Computed values

crystal  space group  theory  remark  bulk modulus [GPa]
Ga$_2$InBAs$_3$P  Cm  DFT-PBEsol  -  76
CaBaSi$_4$  C222$_1$  DFT-PBEsol  -  62
TiSn$_2$Se$_6$  C2/m  rVV10  -  37
Ti5Ni3  P4/mmm  DFT-PBEsol  -  155
ScZr3Sn2  P-4m2  MACE-MPA-0 (machine-learned potential)  -  84
ordered Cd0.25Zn0.75Te0.25S0.25Se0.5  Amm2  DFT-PBEsol  -  57
Ir$_2$NbTiY  I-4m2  DFT-PBEsol  -  169
Y2PSb  P4/mmm  DFT (LDA)  -  82
NbVC$_2$  I4$_1$/amd  PET-OMat-S (machine-learned potential)  -  286
Sc4AsP2Bi  P2/m  DFT-PBEsol  -  90
Po$_3$TeCl$_4$  Cm  PET-MAD-S 1.6+D3(BJ) (machine-learned potential)  -  18
ZnNiSb2  P-3m1  SevenNet-0 (machine-learned potential)  -  63
Zn$_5$MgS$_3$Se$_3$  P3m1  MACE-MPA-0 (machine-learned potential)  -  60
CuY$_3$S$_6$  P-1  MACE-MPA-0 (machine-learned potential)  -  61
AgTiZr  I4mm  EAM (force field)  -  102
NiPt2Ag3Bi6  R-3  DFT-PBEsol  -  86
PdPtY$_2$  Fm-3m  PET-MAD-S 1.6 (machine-learned potential)  -  83
HfPdAgCd  F-43m  hybrid DFT (HSE06)  -  129
WLu$_2$O$_6$  I-42m  PET-MAD-S 1.6 (machine-learned potential)  -  138
C$_2$Ge$_7$Si$_3$  P3m1  DFT-PBEsol  -  89
Al$_6$PAs$_5$  P3m1  PET-MAD-S 1.6+D3(BJ) (machine-learned potential)  -  73
ZnHg$_2$CdTe$_4$  P-4m2  PET-OMat-S (machine-learned potential)  -  35
Al$_6$ScY$_2$  P6/mmm  PET-OMAD-S (machine-learned potential)  -  73
In6Te3SeS2  P1  rVV10  -  25
TaPt6Si4  P-6m2  PET-OMat-S (machine-learned potential)  -  192
BiAlSb2S6  R3m  SevenNet-l3i5+D3(BJ) (machine-learned potential)  -  42
TaLa$_2$NaS$_4$O$_2$  P1  DFT-PBEsol  -  46
Ca2Na2SeTeF2  P4mm  hybrid DFT (HSE06)  -  44
Pt$_2$MgSi$_2$  C2/m  DFT-PBEsol  -  147
TiCrSe2  P-31m  DFT-PBEsol  doubtful  74
LaYPdCu  Amm2  MACE-MPA-0 (machine-learned potential)  -  59
YHfCu4Al2  P-6m2  DFT-PBEsol  -  118